We ran r²SCAN+SOC on holes in orthorhombic sodium hydroxide and found that its S at carrier concentration 1e+18 cm⁻³ and T = 300 K is 729 μV K⁻¹, its S at carrier concentration 1e+19 cm⁻³ and T = 300 K is 531 μV K⁻¹, its S at carrier concentration 1e+20 cm⁻³ and T = 300 K is 336 μV K⁻¹ and its S at carrier concentration 1e+21 cm⁻³ and T = 300 K is 165 μV K⁻¹.
We ran r²SCAN+SOC on electrons in Aurivillius-phase barium bismuth niobate and found that its S at carrier concentration 1e+18 cm⁻³ and T = 300 K is -493 μV K⁻¹, its S at carrier concentration 1e+19 cm⁻³ and T = 300 K is -298 μV K⁻¹, its S at carrier concentration 1e+20 cm⁻³ and T = 300 K is -122 μV K⁻¹ and its S at carrier concentration 1e+21 cm⁻³ and T = 300 K is -46 μV K⁻¹.
When holes in BaZnSi3O8 (P-1, No. 2) is calculated with r²SCAN+SOC (remark: The holes are so heavy that they may hop rather than move in bands, which the calculation assumes), the S at carrier concentration 1e+18 cm⁻³ and T = 300 K is 759 μV K⁻¹, the S at carrier concentration 1e+19 cm⁻³ and T = 300 K is 560 μV K⁻¹, the S at carrier concentration 1e+20 cm⁻³ and T = 300 K is 362 μV K⁻¹ and the S at carrier concentration 1e+21 cm⁻³ and T = 300 K is 167 μV K⁻¹.
When holes in RbNbB2O6 (Pmn2_1, No. 31) is calculated with HSE06+SOC, the S at carrier concentration 1e+18 cm⁻³ and T = 300 K is 708 μV K⁻¹, the S at carrier concentration 1e+19 cm⁻³ and T = 300 K is 509 μV K⁻¹, the S at carrier concentration 1e+20 cm⁻³ and T = 300 K is 312 μV K⁻¹ and the S at carrier concentration 1e+21 cm⁻³ and T = 300 K is 121 μV K⁻¹.
We ran HSE06+SOC on electrons in Zn2NI (Pnma, No. 62) and found that its S at carrier concentration 1e+18 cm⁻³ and T = 300 K is -289 μV K⁻¹, its S at carrier concentration 1e+19 cm⁻³ and T = 300 K is -118 μV K⁻¹ and its S at carrier concentration 1e+20 cm⁻³ and T = 300 K is -31 μV K⁻¹.
We ran HSE06+SOC on holes in ZnAl2Te3Se (P1) and found that its S at carrier concentration 1e+18 cm⁻³ and T = 300 K is 436 μV K⁻¹, its S at carrier concentration 1e+19 cm⁻³ and T = 300 K is 249 μV K⁻¹, its S at carrier concentration 1e+20 cm⁻³ and T = 300 K is 117 μV K⁻¹ and its S at carrier concentration 1e+21 cm⁻³ and T = 300 K is 60 μV K⁻¹.
We ran HSE06 on holes in CsPrS2 (R-3m, No. 166) and found that its S at carrier concentration 1e+18 cm⁻³ and T = 300 K is 584 μV K⁻¹, its S at carrier concentration 1e+19 cm⁻³ and T = 300 K is 388 μV K⁻¹, its S at carrier concentration 1e+20 cm⁻³ and T = 300 K is 204 μV K⁻¹ and its S at carrier concentration 1e+21 cm⁻³ and T = 300 K is 97 μV K⁻¹.
We ran r²SCAN+SOC on holes in α-molybdenum trioxide (Pnma, No. 62) and found that its S at carrier concentration 1e+18 cm⁻³ and T = 300 K is 667 μV K⁻¹, its S at carrier concentration 1e+19 cm⁻³ and T = 300 K is 469 μV K⁻¹, its S at carrier concentration 1e+20 cm⁻³ and T = 300 K is 273 μV K⁻¹ and its S at carrier concentration 1e+21 cm⁻³ and T = 300 K is 95 μV K⁻¹.
We ran HSE06+SOC on holes in rock-salt MgS (Fm-3m) and found that its S at carrier concentration 1e+18 cm⁻³ and T = 300 K is 623 μV K⁻¹, its S at carrier concentration 1e+19 cm⁻³ and T = 300 K is 426 μV K⁻¹, its S at carrier concentration 1e+20 cm⁻³ and T = 300 K is 240 μV K⁻¹ and its S at carrier concentration 1e+21 cm⁻³ and T = 300 K is 94 μV K⁻¹.
We ran r²SCAN+SOC on holes in Cs3AlGe2O7 (C2/c, No. 15) (remark: The holes are so heavy that they may hop rather than move in bands, which the calculation assumes) and found that its S at carrier concentration 1e+18 cm⁻³ and T = 300 K is 775 μV K⁻¹, its S at carrier concentration 1e+19 cm⁻³ and T = 300 K is 576 μV K⁻¹, its S at carrier concentration 1e+20 cm⁻³ and T = 300 K is 377 μV K⁻¹ and its S at carrier concentration 1e+21 cm⁻³ and T = 300 K is 174 μV K⁻¹.
We ran r²SCAN+SOC on electrons in ScGa(BO3)2 (R-3, No. 148) and found that its S at carrier concentration 1e+18 cm⁻³ and T = 300 K is -756 μV K⁻¹, its S at carrier concentration 1e+19 cm⁻³ and T = 300 K is -558 μV K⁻¹, its S at carrier concentration 1e+20 cm⁻³ and T = 300 K is -363 μV K⁻¹ and its S at carrier concentration 1e+21 cm⁻³ and T = 300 K is -191 μV K⁻¹.
When holes in YAgSn2Se4 (P2/m, No. 10) is calculated with r²SCAN+SOC (remark: The undoped crystal's own electrons and holes change the coefficient by 10 μV/K or more up to 10¹⁸ per cm³ at 600 K and up to 10¹⁹ at 900 K, and the second set's often at heavier doping and lower temperature too. Those values hang on the gap, and on giving electrons and holes the same relaxation time. r2SCAN usually makes a gap too narrow. HSE06 gives these bands a gap of 0.90 eV), the S at carrier concentration 1e+18 cm⁻³ and T = 300 K is 530 μV K⁻¹, the S at carrier concentration 1e+19 cm⁻³ and T = 300 K is 336 μV K⁻¹, the S at carrier concentration 1e+20 cm⁻³ and T = 300 K is 162 μV K⁻¹ and the S at carrier concentration 1e+21 cm⁻³ and T = 300 K is 44 μV K⁻¹.
When holes in Bi4Te3Se3 (R3m, No. 160) is calculated with r²SCAN+SOC (remark: The undoped crystal's own electrons and holes change the coefficient by 10 μV/K or more up to 10¹⁹ per cm³ at 300 K, up to 10²⁰ at 600 K and up to 10²⁰ at 900 K, and the second set's often at heavier doping and lower temperature too. Those values, of which some even have their sign reversed, hang on the gap, and on giving electrons and holes the same relaxation time. r2SCAN usually makes a gap too narrow. HSE06 gives these bands a gap of 0.17 eV), the S at carrier concentration 1e+18 cm⁻³ and T = 300 K is 176 μV K⁻¹, the S at carrier concentration 1e+19 cm⁻³ and T = 300 K is 293 μV K⁻¹, the S at carrier concentration 1e+20 cm⁻³ and T = 300 K is 132 μV K⁻¹ and the S at carrier concentration 1e+21 cm⁻³ and T = 300 K is 23 μV K⁻¹.
We ran r²SCAN+SOC on electrons in Ca3Ta2O8 (C2/c, No. 15) (remark: The electrons are so heavy that they may hop rather than move in bands, which the calculation assumes) and found that its S at carrier concentration 1e+18 cm⁻³ and T = 300 K is -736 μV K⁻¹, its S at carrier concentration 1e+19 cm⁻³ and T = 300 K is -537 μV K⁻¹, its S at carrier concentration 1e+20 cm⁻³ and T = 300 K is -340 μV K⁻¹ and its S at carrier concentration 1e+21 cm⁻³ and T = 300 K is -152 μV K⁻¹.
We ran HSE06+SOC on electrons in Na2GeTeO6 (P-31c, No. 163) and found that its S at carrier concentration 1e+18 cm⁻³ and T = 300 K is -395 μV K⁻¹, its S at carrier concentration 1e+19 cm⁻³ and T = 300 K is -205 μV K⁻¹ and its S at carrier concentration 1e+20 cm⁻³ and T = 300 K is -66 μV K⁻¹.
When electrons in LaAgO3 (Pbcm, No. 57) is calculated with r²SCAN+SOC (remark: The undoped crystal's own electrons and holes change the coefficient by 10 μV/K or more up to 10¹⁸ per cm³ at 900 K, and the second set's often at heavier doping and lower temperature too. Those values hang on the gap, and on giving electrons and holes the same relaxation time. r2SCAN usually makes a gap too narrow. HSE06 gives these bands a gap of 2.71 eV), the S at carrier concentration 1e+18 cm⁻³ and T = 300 K is -713 μV K⁻¹, the S at carrier concentration 1e+19 cm⁻³ and T = 300 K is -515 μV K⁻¹, the S at carrier concentration 1e+20 cm⁻³ and T = 300 K is -318 μV K⁻¹ and the S at carrier concentration 1e+21 cm⁻³ and T = 300 K is -134 μV K⁻¹.
We ran HSE06+SOC on holes in chalcopyrite silver gallium telluride and found that its S at carrier concentration 1e+18 cm⁻³ and T = 300 K is 370 μV K⁻¹, its S at carrier concentration 1e+19 cm⁻³ and T = 300 K is 199 μV K⁻¹, its S at carrier concentration 1e+20 cm⁻³ and T = 300 K is 92 μV K⁻¹ and its S at carrier concentration 1e+21 cm⁻³ and T = 300 K is 29 μV K⁻¹.
When holes in bismuth niobate (C2/c, No. 15) is calculated with HSE06+SOC, the S at carrier concentration 1e+18 cm⁻³ and T = 300 K is 582 μV K⁻¹, the S at carrier concentration 1e+19 cm⁻³ and T = 300 K is 386 μV K⁻¹, the S at carrier concentration 1e+20 cm⁻³ and T = 300 K is 205 μV K⁻¹ and the S at carrier concentration 1e+21 cm⁻³ and T = 300 K is 65 μV K⁻¹.
When electrons in Al2CTe (I-42d) is calculated with r²SCAN+SOC (remark: The undoped crystal's own electrons and holes change the coefficient by 10 μV/K or more up to 10¹⁸ per cm³ at 900 K, and the second set's often at heavier doping and lower temperature too. Those values hang on the gap, and on giving electrons and holes the same relaxation time. r2SCAN usually makes a gap too narrow. HSE06 gives these bands a gap of 1.26 eV), the S at carrier concentration 1e+18 cm⁻³ and T = 300 K is -347 μV K⁻¹, the S at carrier concentration 1e+19 cm⁻³ and T = 300 K is -163 μV K⁻¹ and the S at carrier concentration 1e+20 cm⁻³ and T = 300 K is -47 μV K⁻¹.
We ran HSE06+SOC on electrons in Ca3HfZr2N6 (C2/m) and found that its S at carrier concentration 1e+18 cm⁻³ and T = 300 K is -471 μV K⁻¹, its S at carrier concentration 1e+19 cm⁻³ and T = 300 K is -276 μV K⁻¹, its S at carrier concentration 1e+20 cm⁻³ and T = 300 K is -108 μV K⁻¹ and its S at carrier concentration 1e+21 cm⁻³ and T = 300 K is -28 μV K⁻¹.
We ran r²SCAN+SOC on electrons in KLa2NbO6 (C2/m, No. 12) and found that its S at carrier concentration 1e+18 cm⁻³ and T = 300 K is -649 μV K⁻¹, its S at carrier concentration 1e+19 cm⁻³ and T = 300 K is -450 μV K⁻¹, its S at carrier concentration 1e+20 cm⁻³ and T = 300 K is -254 μV K⁻¹ and its S at carrier concentration 1e+21 cm⁻³ and T = 300 K is -74 μV K⁻¹.
When electrons in Ga7S10 (R32, No. 155) is calculated with HSE06+SOC, the S at carrier concentration 1e+18 cm⁻³ and T = 300 K is -590 μV K⁻¹, the S at carrier concentration 1e+19 cm⁻³ and T = 300 K is -392 μV K⁻¹, the S at carrier concentration 1e+20 cm⁻³ and T = 300 K is -204 μV K⁻¹ and the S at carrier concentration 1e+21 cm⁻³ and T = 300 K is -45 μV K⁻¹.
When electrons in Ga2S3 (Cm) is calculated with r²SCAN+SOC, the S at carrier concentration 1e+18 cm⁻³ and T = 300 K is -400 μV K⁻¹, the S at carrier concentration 1e+19 cm⁻³ and T = 300 K is -221 μV K⁻¹, the S at carrier concentration 1e+20 cm⁻³ and T = 300 K is -115 μV K⁻¹ and the S at carrier concentration 1e+21 cm⁻³ and T = 300 K is -37 μV K⁻¹.
When holes in strontium oxide (Pm-3m, No. 221) is calculated with r²SCAN+SOC, the S at carrier concentration 1e+18 cm⁻³ and T = 300 K is 660 μV K⁻¹, the S at carrier concentration 1e+19 cm⁻³ and T = 300 K is 463 μV K⁻¹, the S at carrier concentration 1e+20 cm⁻³ and T = 300 K is 272 μV K⁻¹ and the S at carrier concentration 1e+21 cm⁻³ and T = 300 K is 118 μV K⁻¹.